DFT results

| Compound | Symmetry | Case | Functional | Remark | M$_{tot}$ per cell [μB] | Largest local spin magnetic moment μ$_{spin}$ [μB] |
|---|---|---|---|---|---|---|
| In2Ga4N5As | P3 | neutral In vacancy (4-fold site), 36-atom cell | r2SCAN+rVV10 | - | 3 | 0.596 |
| Al$_4$As$_6$GaIn | #156 | neutral Al vacancy (site 4 of 4), 48-atom cell | r²SCAN | doubtful: the moment doesn't fit the electron count, so bands are partly filled on this k-mesh | 1.216 | 0.361 |
| I$_6$VZr | #162 | Se at the I position, 1 in 18 | rVV10 | not the ground state | 8 | 2.506 |
| chalcopyrite CuInSe2 | I-42d | Ni substituting for Cu, 25% Ni | BLYP | - | 1.042 | 0.708 |